Calculated properties

- cubic rubidium chromium hydride (Rb3CrH6) (Fm-3m, cubic), neutral Rb monovacancy (V_Rb) (6-fold site), relative to the pure elements, supercell of 40 atoms: PET-OMat-S (machine-learned potential) formation energy 0.81 eV
- monoclinic calcium manganese selenide (Ca5MnSe6) (C2/m, monoclinic), neutral Ca monovacancy (V_Ca) (site 1 of 3), relative to the pure elements, supercell of 36 atoms: r2SCAN+rVV10 (remark: doubtful: it includes the strain energy of another functional's geometry) formation energy 6.24 eV
- monoclinic barium tantalum tin oxide (Ba3TaSn2O9) (P2/m, monoclinic), neutral Ba monovacancy (V_Ba) (site 1 of 2), relative to the pure elements, supercell of 30 atoms: optB88-vdW (remark: doubtful: it includes the strain energy of another functional's geometry) formation energy 4.03 eV
- monoclinic Pt4S2Se3Te3 (Pm, monoclinic), neutral Pt monovacancy (V_Pt) (site 2 of 4), relative to the pure elements, supercell of 24 atoms: rMS-RPBEl (remark: doubtful: it includes the strain energy of another functional's geometry) formation energy 1.87 eV
- tetragonal Zr-Nb-Pt compound Zr2NbPt9 (P4/mmm, tetragonal), neutral Nb on the Pt site (Nb_Pt) (site 2 of 4), relative to the pure elements, supercell of 24 atoms: DFT (LDA) (remark: doubtful: it includes the strain energy of another functional's geometry) formation energy 1.18 eV
- tetragonal Nb-Mo compound Nb3Mo2 (I4/mmm, tetragonal), neutral Nb monovacancy (V_Nb) (14-fold site), 25-atom supercell, Mo-rich conditions: PET-OMAD-S (machine-learned potential) formation energy 3.59 eV
- trigonal VHf3C2As2 (P3m1, trigonal), neutral Hf monovacancy (v_Hf) (site 1 of 3), relative to the pure elements, supercell of 32 atoms: hybrid DFT (HSE06) (remark: doubtful: it includes the strain energy of another functional's geometry) formation energy 5.50 eV
- monoclinic Cd4SSe3 (Pm, monoclinic), neutral Cd self-interstitial (Cd_i), relative to the pure elements, supercell of 32 atoms: BLYP (remark: doubtful: it includes the strain energy of another functional's geometry) formation energy 2.46 eV
- orthorhombic In5N2PAs2 (Imm2, orthorhombic), neutral In monovacancy (V_In) (next to 3 N), relative to the pure elements, supercell of 30 atoms: DFT-PBEsol formation energy 3.89 eV
- tetragonal chromium nickel nitride (CrNiN2) (I-42d, tetragonal), neutral Cr monovacancy (V_Cr), relative to the pure elements, supercell of 32 atoms: DFT-PBEsol formation energy 3.51 eV
- cubic Rb-Ba-Hg-Bi compound RbBaHgBi (F-43m, cubic), neutral Ba on the Rb site (Ba_Rb), relative to the pure elements, supercell of 32 atoms: hybrid DFT (HSE06) (remark: doubtful: it includes the strain energy of another functional's geometry) formation energy -0.89 eV
- cubic francium rubidium bismuth fluoride (Fr2RbBiF6) (Fm-3m, cubic), neutral Rb on the Fr site (Rb_Fr), relative to the pure elements, supercell of 40 atoms: DFT (r2SCAN) (remark: doubtful: the cell's symmetry or starting geometry may have kept it from a lower structure) formation energy 0.23 eV